Simulation summary

A Si dangling bond (backed by two Si and one Ge, a centre of the Pb family) with added S near the interface of SiO₂ on Si₀.₇₅Ge₀.₂₅(001) strained to the silicon lattice (located in Si₀.₇₅Ge₀.₂₅, interface 1 at a distance of 0.9 Å) was studied in TASK (remark: one site in one model; one charge is only metastable; a lower structure may be missing; the same calculation in HSE06 missed its lab check), where its thermodynamic charge-state transition energy (0/-1) from the valence band top of Si₀.₇₅Ge₀.₂₅ equals -0.11 eV.
Au substituting for Si near the interface of HfO₂/SiO₂ on Si₀.₇₅Ge₀.₂₅(001) pseudomorphically strained to Si (Si₀.₇₅Ge₀.₂₅ side, 3.0 Å from interface 1, i.e. the upper (001) face of Si₀.₇₅Ge₀.₂₅ meeting SiO₂) was studied in HSE06 (remark: one site in one model; one charge is only metastable), where its thermodynamic charge-state transition energy (+1/0) from the valence band top of Si₀.₇₅Ge₀.₂₅ equals -0.16 eV and its thermodynamic charge-state transition energy (-1/-2) from the valence band top of Si₀.₇₅Ge₀.₂₅ equals 1.04 eV.
Within HISS, a Si vacancy near the interface of pseudomorphic Si0.75Ge0.25 on Si(001) (3.4 Å into the Si from interface 1) (remark: one site in one model; a nearby site is lower; a lower state of another sort isn't counted; the same calculation in HSE06 missed its lab check) is found to have a thermodynamic charge-state transition energy (+1/0) from the valence band top of Si₀.₇₅Ge₀.₂₅ of 0.20 eV and a thermodynamic charge-state transition energy (0/-1) from the valence band top of Si₀.₇₅Ge₀.₂₅ of 0.61 eV.